Calculated properties

| Compound | System | Theory | Remark | XPS chemical shift ΔE_b of the Zn 2p level relative to its mean in the defect-free film [eV] |
|---|---|---|---|---|
| a-InGaZnO4 | Zn atom (neighbours O at 1.91, 1.96, 1.99 and 2.24 Å; nearest metal Ga at 2.90 Å), defect-free, melt-quenched sample 2 | LAK ΔSCF on r2SCAN geometries | not checked against measurements; a learned potential made the glass | -0.10 |